Within PBE0-D3(BJ), gaseous LaCp3 is found to have a minimum La-C distance from the central atom to a ligand of 2.808 Å, a largest La-C separation between central La and a ligand C of 2.832 Å, an IAO charge on the central La of 1.15 e and a q_Bader(La), central atom of 1.88 e.